DFT results

compound & symmetry & case & functional & remark & result \\
\hline
ferroelectric orthorhombic hafnia & - & oxygen vacancy paired with titanium incorporated on the hafnium sublattice, charge -1, spin 1/2, on the O site with 4 Hf at a mean 2.18 Å, about C1 symmetry, nucleus: Hf with 6 O at 2.05 to 2.22 Å, 3.35 Å from the atom with the most spin, mean of 2 alike & DD-PBE0 on HSE06 geometries & the electron may be partly the host's own & Voronoi atomic spin population ρ -0.012 electrons \\
diamond cubic silicon & - & nitrogen at an interstitial site paired with substitutional bismuth, charge +1, spin 1/2, about Cs symmetry, nucleus: Si with 1 N at 1.76 Å and 3 Si at 2.33 to 2.41 Å, 3.08 Å from the atom with the most spin & HSE06 & sensitive to the k-mesh & Voronoi atomic spin population ρ 0.023 electrons; spin-up minus spin-down s occupation in the atom's PAW sphere 0.006 electrons; PAW-sphere p spin population of the atom 0.010 electrons; integrated d spin density inside the atomic PAW sphere 0.001 electrons \\
zinc-blende SiGe & - & chromium at an interstitial site, an ordered alloy, charge +1, spin 5/2, about Td symmetry, nucleus: Si with 4 Ge at 2.39 to 2.47 Å and 1 Cr at 2.51 Å, 2.51 Å from the atom with the most spin, mean of 4 alike & DD-PBE0 on HSE06 geometries & - & Voronoi atomic spin population ρ 0.092 electrons \\
cubic yttria & Ia-3 & scandium incorporated on the yttrium sublattice, charge +1, spin 1/2, on the Y site with 6 O at a mean 2.28 Å, about C1 symmetry, nucleus: Y with 6 O at 2.16 to 2.64 Å, 2.64 Å from the atom with the most spin & PBEsol on HSE06 geometries & - & Voronoi atomic spin population ρ -0.002 electrons \\
3C-silicon carbide & - & nickel incorporated on the silicon sublattice, 3C polytype, charge +1, spin 1/2, about C3v symmetry, nucleus: C with 4 Si at 1.88 to 1.89 Å, 4.72 Å from the atom with the most spin, mean of 3 alike & r²SCAN on HSE06 geometries & - & Voronoi atomic spin population ρ 0.025 electrons \\
HZO (HfZrO4) & Pc & chromium incorporated on the hafnium sublattice, polar orthorhombic phase, Hf and Zr in alternate (001) planes, charge -1, spin 3/2, about C1 symmetry, nucleus: O with 1 Cr at 2.05 Å, 1 Zr at 2.12 Å and 1 Hf at 2.13 Å, 2.05 Å from the atom with the most spin & r²SCAN on HSE06 geometries & - & Voronoi atomic spin population ρ 0.020 electrons \\
diamond-cubic Ge & Fd-3m & Hg on Ge's site, at the measured lattice, charge -1, spin 1/2, about Cs symmetry, nucleus: Ge with 3 Ge at 2.42 to 2.44 Å and 1 Hg at 2.59 Å, with the most spin & PBEsol on HSE06 geometries & probably depends on the cell's size; sensitive to the k-mesh & Voronoi atomic spin population ρ 0.129 electrons \\
A-type lanthana & - & fluorine incorporated on the oxygen sublattice paired with aluminum incorporated on the lanthanum sublattice, charge 0, spin 1/2, on the O site with 6 La at a mean 2.73 Å, about C1 symmetry, nucleus: La with 7 O at 2.41 to 2.97 Å, 3.76 Å from the atom with the most spin & DD-PBE0 on HSE06 geometries & the cell is far too small for this state & Voronoi atomic spin population ρ 0.112 electrons \\
hafnon (hafnium silicate) & - & antimony incorporated on the hafnium sublattice, charge 0, spin 1/2, about D2d symmetry, nucleus: Si with 4 O at 1.62 Å, 3.01 Å from the atom with the most spin, mean of 2 alike & PBEsol on HSE06 geometries & this charge is never the stable one & Voronoi atomic spin population ρ 0.006 electrons \\
monoclinic ZrO2 & P21/c & Y on Zr's site next to interstitial H, charge -1, spin 1/2, about C1 symmetry, nucleus: Y with 7 O at 2.16 to 2.36 Å, part of the defect, 4.25 Å from the atom with the most spin & PBEsol on HSE06 geometries & this charge is never the stable one & Voronoi atomic spin population ρ 0.000 electrons \\
beta-gallium(III) oxide & C2/m & zinc incorporated on the gallium sublattice paired with hafnium incorporated on the gallium sublattice, charge +1, spin 1/2, on the Ga site with 4 O at a mean 1.84 Å and the Ga site with 6 O at a mean 2.00 Å, about C1 symmetry, nucleus: Hf with 6 O at 1.97 to 2.18 Å, part of the defect, 4.7 Å from the atom with the most spin & HSE06 & - & Voronoi atomic spin population ρ 0.000 electrons \\
wurtzite aluminum nitride & - & tantalum incorporated on the aluminum sublattice, charge +1, spin 1/2, about Cs symmetry, nucleus: Al with 4 N at 1.87 to 1.91 Å, 3.03 Å from the atom with the most spin & HSE06 & - & Voronoi atomic spin population ρ 0.011 electrons; spin-up minus spin-down s occupation in the atom's PAW sphere 0.004 electrons; PAW-sphere p spin population of the atom 0.001 electrons; integrated d spin density inside the atomic PAW sphere 0.003 electrons \\
zinc-blende gallium arsenide & - & gallium on the arsenic site paired with boron incorporated on the gallium sublattice, charge -1, spin 1/2, about Cs symmetry, nucleus: As with 4 Ga at 2.45 to 2.46 Å, 4.1 Å from the atom with the most spin, mean of 2 alike & PBEsol on HSE06 geometries & - & Voronoi atomic spin population ρ 0.018 electrons \\
bixbyite indium(III) oxide & Ia-3 & cadmium incorporated on the indium sublattice, charge 0, spin 1/2, on the In site with 6 O at a mean 2.19 Å, about C2 symmetry, nucleus: Cd with 6 O at 2.14 to 2.35 Å, part of the defect, 2.14 Å from the atom with the most spin & PBEsol on HSE06 geometries & - & Voronoi atomic spin population ρ 0.099 electrons \\
zinc-blende gallium phosphide & - & silicon incorporated on the gallium sublattice paired with silicon incorporated on the gallium sublattice, charge +1, spin 1/2, about C2v symmetry, nucleus: Ga with 4 P at 2.36 to 2.37 Å, 6.69 Å from the atom with the most spin, mean of 2 alike & PBEsol on HSE06 geometries & - & Voronoi atomic spin population ρ 0.001 electrons \\
rutile GeO2 & P42/mnm & Ni on Ge's site, charge -1, spin 1/2, about D2h symmetry, nucleus: Ni with 6 O at 1.88 to 2.00 Å, part of the defect and with the most spin & r²SCAN on HSE06 geometries & - & Voronoi atomic spin population ρ 0.889 electrons \\
corundum (aluminum oxide) & - & tantalum at an interstitial site, charge 0, spin 1/2, about C1 symmetry, nucleus: Ta with 6 O at 2.16 to 2.22 Å and 2 Al at 2.31 Å, part of the defect and with the most spin & HSE06 & - & Voronoi atomic spin population ρ 0.674 electrons; spin-up minus spin-down s occupation in the atom's PAW sphere 0.097 electrons; PAW-sphere p spin population of the atom -0.001 electrons; integrated d spin density inside the atomic PAW sphere 0.642 electrons \\